{"formula": "tetragonal Mg4Zr3TiO12", "sg": "P4/mmm, no. 123", "case": "under 2 GPa", "xc": "DFT-PBEsol", "volume per atom [Å³/atom]": 12.7}
{"formula": "monoclinic Cu6V2S4TeSe3", "sg": "Cm, no. 8", "case": "(001) in-plane biaxial strain of -0.5%", "xc": "DFT-PBEsol", "orientationally averaged effective hole mass (harmonic average) [m_e]": 0.524, "strain energy per atom [meV atom⁻¹]": 0.295, "mean in-plane stress (negative in compression) [GPa]": -0.382}